First-principles data

Task: estimate the vdW-DF2 result for Al2InGaPSb3 (space group Amm2).
Answer: atomic volume 31.5 A^3/atom

Q: What does vdW-DF3-opt2 give for Ag1 P1 Si1 (space group R3m)?
A: The atomic volume is 20.6 A^3/atom.